| formula | case | theory | remark | result |
|---|---|---|---|---|
| NO adsorbed on Ru(0001) precovered with 1.3 dmbd per nm² | 1.59 nm² cell, dmbd: 2,3-dimethylbutadiene | rev-vdW-DF2 | this method missed its lab check on clean surfaces | surface binding energy of the adsorbate, Eb (negative if bound) -3.00 eV |
| H2 adsorbed on the (211) face of rhodium after preadsorption of 2.2 C5H4CH3 groups per nm² | slab area 1.78 × 10⁻¹⁴ cm² per cell | rev-vdW-DF2 | this method missed its lab check on clean surfaces; an adsorbed state may be short-lived; it may split as it lands | surface binding energy of the adsorbate, Eb (negative if bound) -0.41 eV |
| SiMe3(NMe2) adsorbed on fluorinated bixbyite In2O3(111), with 10.1 F per nm² | molecularly adsorbed at 0.56 per nm² | RPBE-D3//r2SCAN+rVV10 | not checked against measurements; one of several forms of this termination | adsorption energy, negative when adsorption is favourable -1.19 eV |
| MoO2Br2 adsorbed on CO-precovered Mo(110) with 10.7 CO per nm² | slab area 1.12 × 10⁻¹⁴ cm² per cell | rev-vdW-DF2 | this method missed its lab check on clean surfaces; it may split as it lands | surface binding energy of the adsorbate, Eb (negative if bound) -1.32 eV; change in adsorption energy relative to the clean surface (positive = weaker binding) 4.11 eV |
| AlI3 adsorbed on Al/Ni-terminated NiAl(110) precovered with 1.2 iPr-amd per nm² | 1.64 nm² cell, iPr-amd: N,N'-diisopropylacetamidinate | RPBE//rev-vdW-DF2 | the same calculation in rev-vdW-DF2 missed its lab check on clean surfaces; a bond is so stretched that an adsorbate may be little more than its pieces; an adsorbed state may be short-lived; it may split as it lands | surface binding energy of the adsorbate, Eb (negative if bound) 0.53 eV |
| Ir(hfac)(CO)2 adsorbed on Ir(111) precovered with 7.4 Si per nm² | 1.61 nm² cell, hfac: hexafluoroacetylacetonate | optB88-vdW//rev-vdW-DF2 | the same calculation in rev-vdW-DF2 missed its lab check on clean surfaces; the surface itself rearranges | surface binding energy of the adsorbate, Eb (negative if bound) -3.48 eV; change in adsorption energy relative to the clean surface (positive = weaker binding) -0.64 eV |